tetragonal intermetallic SrMgAgSn<sub>2</sub> [I-4m2, tetragonal], +3% [001] uniaxial strain by HSE06 → calculated bandgap energy 0.00 eV
orthorhombic Y<sub>3</sub>BiO<sub>4</sub>Se<sub>2</sub> [Amm2, orthorhombic] by PBEsol → mean clamped-ion dielectric constant 7.404, directionally averaged long-wavelength refractive index 2.721